Task: estimate the ωB97M-V/C-PCM//B3LYP-D4 result for the aqueous cleavage of the Al-N bond of AlF2(H2O)-NHAl(OH)2(H2O) (a cluster model of AlN) by H3PO4 (3 further explicit waters, etchant at 1 mol/L, a path on which the metal first binds the new group) (remark: this method missed its lab check; the change with temperature is unreliable; rough, as its top isn't a saddle; the metal has fewer neighbors than in many solids, so may react far more easily than its film; the metal may hold too few waters; ωB97M-V's barriers on metals are below measured ones; forms with a further bridge, which can be much lower, were left out).
Answer: log10 of the Eyring rate per bond in s⁻¹ (80 °C, 1 mol/L of etchant) 6.0 and log10 of the Eyring rate per bond in s⁻¹ (160 °C, 1 mol/L of etchant) 7.6

Q: What does r²SCAN on r²SCAN+rVV10 geometries give for a surface Hf atom (bonded to 6 O; 0.8 Å below the adsorbate-free surface's top heavy atom) beside intact adsorbed SiMe3(NHSiMe3) on bare (001) surface of monoclinic HfO$_2$ (at a coverage of 0.95/nm²) (remark: the surface is metastable, as it has a lower form; at best metastable, as a reacted form is lower; a bond of the surface opens)?
A: The Bader charge of Hf (ground state) is 2.64 e and the Bader charge of Hf (with the core hole, counting its charge) is 2.77 e.

Task: estimate the PBEsol ΔSCF on r²SCAN geometries result for a defect pair of a silicon-on-carbon antisite defect and a titanium dopant on a silicon site ($\mathrm{Si_{C}}$–$\mathrm{Ti_{Si}}$) in 4H-SiC (4H polytype, charge 0, on the C site with 4 Si at 1.89 Å and the Si site with 4 C at 1.88 to 1.89 Å, atom: Ti with 4 C at 1.99 to 2.33 Å and 4 Si at 2.35 to 2.64 Å, part of the defect) (remark: such values missed their lab check, which had only other elements).
Answer: core-level Ti 2p binding-energy shift (relative to Ti on Si's site at charge 0) -0.83 eV

Task: estimate the LAK on r²SCAN geometries result for InGaZnO$_4$ in the R3m structure with 11.1% Mn occupancy of the Ga positions (dopant density 1.4×10²¹ cm⁻³) (non-SOC calculation, crystal with distinct Ga and Zn layers, ordered array of charge-neutral dopants, undoped lattice constants from r2SCAN) (remark: not checked against measurements).
Answer: band velocity relative to the undoped band's (corrected for the array's band folding, conduction band, at the level that one electron per dopant would reach) 0.97, spectral weight kept by the unfolded band (conduction band, at the level that one electron per dopant would reach) 96 %, share of the band on Mn (conduction band, at the level that one electron per dopant would reach) 2.3 % and share of the band on the replaced atom before doping (conduction band, at the level that one electron per dopant would reach) 1.9 %

Task: estimate the r²SCAN+rVV10 result for the reaction GeH4(g) → GeH3* + H* (dissociative adsorption) at two top atoms that face each other across a trough (bare Si and bare Si) on Si(110) surface with all other surface sites capped by H (lateral cell area of 1.25 nm²) (remark: the saddle may be that of another motion).
Answer: zero-point correction to the activation barrier (from the adsorbed state) -0.02 eV and zero-point correction to the transition-state energy (relative to the separated reactants) 0.01 eV

Q: What does HSE06 give for interstitial H near the HfO$_2$/In-terminated InAs(001) interface (1.3 Å into the InAs from interface 1, the upper cation-terminated (001) face of InAs against HfO2, bonded to 1 O at charge +1, bonded to 1 O at charge -1, Fermi level at the VBM of InAs, against H2 molecules) (remark: one site in one model; its depth differs with its charge; not checked against measurements)?
A: The formation energy (charge +1) is -1.25 eV.

Q: What does PBE0-D3(BJ)/SMD//B3LYP-D4 give for the breaking of the W-O bond in a cluster model of WO$_3$, WO$_2$(OH)-OWO$_2$OH, on reaction with OH⁻ in the aqueous phase (microsolvated by 6 additional H2O, c(etchant) = 1 mol/L, bond hydrolysis) (remark: this method missed its lab check; includes the metal's uptake of water; the metal may hold too few waters; forms with a further bridge, which can be much lower, were left out)?
A: The Gibbs energy of the reactant complex relative to the separated reactants (25 °C) is -123.8 kJ/mol and the Gibbs energy of the transition state relative to the separated reactants (W-O breaks, 25 °C) is -79.5 kJ/mol.

Q: What does LC-ωPBE-D3(BJ)/SMD//B3LYP-D4 give for Ge–O bond cleavage by H$_3$PO$_4$ in the germanium silicate cluster model GeF$_3$-OSi(OH)$_3$ in aqueous solution (3 additional explicit water molecules, 1 M etchant, associative mechanism) (remark: this method missed its lab check; in ωB97M-V/SMD it lies below a neighboring minimum, so is no barrier from that side)?
A: The Gibbs energy of the fourth transition state relative to the separated reactants (H transfer, 25 °C) is -40.0 kJ/mol and the Gibbs energy of the fifth transition state relative to the separated reactants (H transfer, 25 °C) is -34.4 kJ/mol.

Q: What does r²SCAN+rVV10 on rescaled r²SCAN geometries give for C migration by the interstitial mechanism in ZrSi2 (Cmcm) (remark: not checked against measurements; one hop wasn't confirmed by a DFT saddle, so a barrier may be higher)?
A: The migration barrier for diffusion along [001] (without zero-point energy) is 1.19 eV and the migration barrier for diffusion along [001] (with zero-point energy from r2SCAN) is 1.15 eV.

Q: What does HISS give for a Ge dangling bond (backed by two Ge and one O) with P in place of the Ge near the interface of GeO2 on Ge(001) (0.8 Å into the Ge from interface 1) (remark: one site in one model; not checked against measurements)?
A: The passivation reaction energy (negative if exothermic) exchanging atoms with black P and Ge (Fermi level at mid-gap of Ge) is -0.72 eV.

Task: estimate the HSE06 on r²SCAN geometries result for an In atom (bonded to 5 O; to 6 O without the defect; 2.06 Å from the defect) at an O vacancy (charge 0; the missing O was bonded to 2 In and 2 Zn; nearest metals Zn at 1.7 Å, In at 1.8 Å, In at 2.1 Å, Zn at 2.3 Å and Zn at 3.0 Å) in amorphous In-Zn oxide (In:Zn = 1:1) (remark: such values missed their lab check, which had only other elements; a learned potential made the glass; the sign means little, as η is near 1).
Answer: quadrupole coupling C_Q of ¹¹⁵In -125 MHz

Task: estimate the optB88-vdW//rev-vdW-DF2 result for AlI$_3$ on Al/Ni-terminated NiAl(110) with 7.5 preadsorbed Cl atoms/nm² (lateral cell area: 0.94 nm²) (remark: the same calculation in rev-vdW-DF2 missed its lab check on clean surfaces; it may split as it lands; it binds differently on the clean surface).
Answer: change in adsorption energy from the clean surface (positive if weaker) 0.75 eV

Q: What does HSE06 + transition-state theory with r²SCAN prefactors give for oxygen vacancy (V_O) in amorphous indium gallium oxide with In:Ga = 1:5 (structure 3, 180 atoms per cell) (remark: a learned potential made the glass; not checked against measurements; corrected for the glass's own relaxation)?
A: The log10 of the diffusivity's Arrhenius prefactor in cm²/s (charge +2, 100 to 400 °C) is -1.4.

Task: estimate the r²SCAN ΔSCF on r²SCAN+rVV10 geometries result for a Cl atom (in Cl4Ta; bonded to Ta, and to Cu of the surface; one of 3 alike) of the adsorbed product of the step TaCl5 → TaCl4* + Cl* on bare (111)-oriented copper surface (at a coverage of 1.14/nm²) (remark: not checked against measurements; the product may have lower forms).
Answer: core-level Cl 2p3/2 binding-energy shift (relative to Cl bonded to Ta in gaseous TaCl5, a mean over 5 such atoms, after adding the adsorbate-free surface's work function) -2.47 eV, initial-state part of the Cl 2p3/2 shift (relative to Cl bonded to Ta in gaseous TaCl5, a mean over 5 such atoms, after adding the adsorbate-free surface's work function) -0.05 eV and final-state (screening) part of the Cl 2p3/2 shift (relative to Cl bonded to Ta in gaseous TaCl5, a mean over 5 such atoms, after adding the adsorbate-free surface's work function) -2.42 eV

Task: estimate the LAK on r²SCAN geometries result for an O atom (bonded to 1 In and 3 Zn; 2.58 Å from the defect) at interstitial H (charge -1; as H on metal; nearest metals Zn at 1.7 Å, Zn at 1.8 Å, Zn at 1.9 Å, Zn at 2.4 Å and Ga at 3.1 Å) in non-crystalline In–Ga–Zn oxide with [In]:[Ga]:[Zn] = 1:3:6 (remark: such values missed their lab check; a learned potential made the glass; usually not the lowest form at this charge; includes a lasting rearrangement of the glass).
Answer: quadrupole coupling C_Q of ¹⁷O 2.15 MHz

Task: estimate the binary-encounter-Bethe (BEB) theory on G0W0 levels//ωB97X-D3(BJ) result for gaseous BH2(NCO) (name: (isocyanato)borane) (remark: this method missed its lab check).
Answer: peak total electron-impact ionization cross section 7.05 Å²